First-principles data

- Fr4Br3I (Cmmm): LC-ωPBE theoretical E_g^dir 9.465 eV, shear modulus (VRH average) 4.58 GPa, polycrystalline Young's modulus (Hill) 11.95 GPa, Poisson's ratio (Hill) 0.304, polycrystalline longitudinal sound velocity 1.842 km s⁻¹, transverse wave speed c_T in a polycrystalline solid 0.977 km s⁻¹
- RuO4 (ruthenium tetroxide) (#15), at 6 gigapascals: r²SCAN+D3(BJ)-ATM+SOC theoretical E_g^dir 2.502 eV